1. ZrZn3 (P6_3/mmc, no. 194): r²SCAN net spin moment 0.00 μ_B/atom
2. Ni2Zn3 (I4/mmm, no. 139), neutral nickel vacancy, Ni-rich: r²SCAN energy of formation 0.88 eV
3. CdTe, elements: metals: r²SCAN formation energy E_f of the most favorable swap defect between two different elements 4.89 eV
4. Sr9Bi2Te6 (P21/c), (11-1) surface: r2SCAN+rVV10 (remark: may be polar) specific surface energy 0.55 J m-2
5. ordered Ga0.5Al0.5BO3 (R-3, no. 148): r2SCAN+rVV10 mean atomic volume 8.2 Å³/atom
6. ordered Mg0.75Zn0.25O (C2/m, no. 12): r²SCAN rigidity modulus 115 GPa, modulus of elasticity 283 GPa
7. Lu2TiO5 (Pnma, no. 62): HSE calculated smallest valence-to-conduction band separation at the same k-point 5.35 eV, theoretical density 7.72 g/cm³, decomposition energy (negative if stable) -9 meV/atom
8. WS2 (P-62c, no. 190): vdW-DF3-opt2 formation energy per atom -0.89 eV atom⁻¹; vs measured: WS2 (P63/mmc): formation enthalpy = -62 kcal/mol (298 K)
9. Ca2MgPd13Si2 (P4/mmm, no. 123): r²SCAN theoretical density 8.87 g/cm³, decomposition energy (negative if stable) 37 meV/atom, cohesive energy 4.40 eV atom⁻¹, N(EF) 0.29 per eV per atom
10. CaFe2Sb2(PO4)6 (R-3, no. 148), (01-12) slab: r2SCAN+U (remark: may be polar) specific surface energy 1.08 J m-2
11. Sr2Ir5Ga2 (R-3m, no. 166), (10-11) slab: r²SCAN (remark: on (10−11), next to Ir and Sr) ΔE‡_diss(N2*, r²SCAN) 1.59 eV, r2SCAN transition-state energy for N2 dissociation -0.60 eV, energy of dissociatively adsorbed N2 with adjacent fragments, using the r²SCAN functional -1.89 eV
12. Cs5H4 (P-3m1, no. 164), scheme: MBD-FI, parts: layers: HSE06+MBD-FI (on r2SCAN+rVV10's structures) (remark: unreliable with an alkali metal) exfoliation energy at the HSE06+MBD-FI level 69.1 meV/Å^2